Simulation summary

As measured, GaSb (F-43m) has a Knoop hardness of 450 kgf/mm² (25 g load, orientation-dependent), a longitudinal speed of sound of 4.3 km/s, a transverse speed of sound of 2.52 km/s and a Debye temperature of 266 K. DFT-PBE gives zinc-blende GaSb (F$\bar{4}$3m) a Vickers hardness (empirical model) of 4.318 GPa, a polycrystalline longitudinal sound velocity of 3.956 km s⁻¹, a S-wave velocity of the polycrystalline material of 2.323 km s⁻¹ and a Debye temperature from elastic constants of 246.7 K. As measured, GaP (F-43m) has a Knoop hardness of 945 kgf/mm² (zincblende), a longitudinal speed of sound of 6.3 km/s, a transverse speed of sound of 3.75 km/s and a Debye temperature of 450 K (zincblende, 0 K). SevenNet-l3i5 (machine-learned potential) gives zinc-blende GaP (F-43m) a Vickers hardness (empirical model) of 5.790 GPa, a polycrystalline longitudinal sound velocity of 5.556 km s⁻¹, a S-wave velocity of the polycrystalline material of 3.093 km s⁻¹ and a Debye temperature from elastic constants of 372.5 K. As measured, Ge (Fd-3m) has a microindentation hardness of 7.85 GPa (single crystal), a longitudinal speed of sound of 5.32 km/s, a transverse speed of sound of 3.26 km/s and a Debye temperature of 378 K (diamond, 0 K). PET-OMAD-S (machine-learned potential) gives Ge-I a Vickers hardness (empirical model) of 5.946 GPa, a polycrystalline longitudinal sound velocity of 4.698 km s⁻¹, a S-wave velocity of the polycrystalline material of 2.729 km s⁻¹ and a Debye temperature from elastic constants of 317.9 K.